Computed values

1. fluorinated wurtzite ZnO(10-10), with 11.9 F per nm², Si atom (in Cl3Si; bonded to 3 Cl, and to O of the surface) of reacted SiCl4 (split into Cl3Si (on O) and Cl (on Zn)), coverage 0.75 per nm²: PBEsol ΔSCF on r2SCAN+rVV10 geometries (remark: its lab check passed, but had no case like this; the surface is metastable, as it has a lower form; other products may be lower) BE(Si 2p3/2) relative to E_vac of the surface prior to adsorption (single-line experimental calibration) 109.56 eV
2. amorphous Si2N2O surface bearing 1.7 NH2, 3.4 OH and 3.4 NH nm⁻², surface Si atom (bonded to 2 O and N, and to C of the adsorbate; 1.7 Å below the adsorbate-free surface's top heavy atom) beside reacted CO (turned into CH2NO (with NH2 from the slab, on Si)), coverage = 0.85/nm2: r2SCAN ΔSCF on r2SCAN+rVV10 geometries (remark: its lab check passed, but had no case like this; one small patch, and a learned potential made the glass; the surface is metastable, as it has a lower form; other products may be lower) BE(Si 2p3/2) relative to E_vac of the surface prior to adsorption (single-line experimental calibration) 106.85 eV, ΔBE(Si 2p3/2) vs. the substrate peak 0.19 eV, Si 2p3/2 XPS shift due to initial-state effects, measured from the substrate's own peak 0.06 eV, final-state component of the Si 2p3/2 CLS (referenced to the substrate line) 0.13 eV
3. Si(100)-2×1 surface saturated with H–Si–Si–OH dimers, all oriented the same way within a row, surface Si atom (bonded to H, O and 2 Si; 1.4 Å below the adsorbate-free surface's top heavy atom; one of 2 alike) beside reacted GeCl4 (split into Cl3Ge (on Si) and Cl (on Si)), coverage = 0.85/nm2: PBEsol ΔSCF on r2SCAN+rVV10 geometries (remark: its lab check passed, but had no case like this; the surface is metastable, as it has a lower form; includes a rearrangement of the slab; other products may be lower) BE(Si 2p3/2) relative to E_vac of the surface prior to adsorption (single-line experimental calibration) 104.73 eV, ΔBE(Si 2p3/2) vs. the substrate peak 1.02 eV
4. bare Ta(110), Si atom (bonded to 4 Ta of the surface) of reacted Si2Cl6 (split into ClSi (on Ta), 5 × Cl (on Ta) and Si (on Ta)), coverage 0.81 per nm²: r2SCAN ΔSCF on r2SCAN+rVV10 geometries (remark: its lab check passed, but had no case like this; other products may be lower) Si 2p3/2 core-level binding energy relative to EF (calibrated against one experimental peak) 97.73 eV